DFT results

magnesium manganese arsenide MgMn6As4 (#187)
functional: r²SCAN
mean Bader basin volume V_Bader of Mg: 6.7 Å³
mean Bader basin volume V_Bader of Mn: 12.9 Å³
mean Bader basin volume V_Bader of As: 24.2 Å³

BaZn2 intermetallic (#15)
functional: r²SCAN
nearest-neighbour spacing d(Zn–Zn): 2.70 Å
dNN(Ba–Zn): 3.30 Å

EuLuPd2 intermetallic (#123)
functional: r²SCAN
Lu 4f PDOS per atom integrated over occupied states: 14
normalized first moment of the occupied Lu 4f projected density of states about EF: -5.09 eV
Pd 4d PDOS per atom integrated over occupied states: 9.3
normalized first moment of the occupied Pd 4d projected density of states about EF: -3.29 eV

Ti4InSn intermetallic (#12)
functional: r²SCAN
DOS at EF with SOC: 0.64 per eV per atom

Ca3Mg4Rh4 (Immm)
functional: r²SCAN
nearest-neighbour spacing d(Rh–Rh): 2.54 Å
dNN(Mg–Rh): 2.64 Å
dNN(Ca–Rh): 3.02 Å

Ti5Ir6Cu intermetallic (#71)
functional: r²SCAN
mean net atomic charge of Ti from Bader analysis: 1.59 e
mean net atomic charge of Ir from Bader analysis: -1.34 e
mean net atomic charge of Cu from Bader analysis: 0.09 e

MnRu2Zn (P4/mmm)
functional: r²SCAN
real permittivity ε′ at 633 nm: -7.3
absorptive part ε2 of the complex permittivity for 633 nm light: 26

LaY3B4O12 (#155)
functional: r²SCAN
effective mass of electrons in the (001) plane: 27 m0
effective mass of electrons along the crystallographic c axis: 47 m0

Sc2HfCu intermetallic (#123)
functional: r²SCAN
Sc 3d PDOS per atom integrated over occupied states: 1.9
normalized first moment of the occupied Sc 3d projected density of states about EF: -1.39 eV
Hf 5d PDOS per atom integrated over occupied states: 3.2
normalized first moment of the occupied Hf 5d projected density of states about EF: -1.02 eV
Cu 3d PDOS per atom integrated over occupied states: 9.7
normalized first moment of the occupied Cu 3d projected density of states about EF: -3.25 eV

Sc5NiAl4 intermetallic (#123)
functional: r²SCAN
modulus of rigidity (G): 42.9 GPa
Young's modulus E: 110 GPa
Poisson ratio: 0.29
crystallographic density Dx: 3.52 g cm⁻³
hydrostatic bulk modulus: 86.6 GPa
universal anisotropy index A^U: 4.3

NpCs2Br2Cl4 (#139)
functional: r2SCAN+rVV10
V/N: 33.7 A^3/atom

Co2TiSn intermetallic (#194)
functional: r²SCAN
magnitude of ms(Co) with SOC: 1.22 μ_B
magnitude of ms(Ti) with SOC: 0.24 μ_B
total spin magnetization with SOC: 2.00 μB per formula unit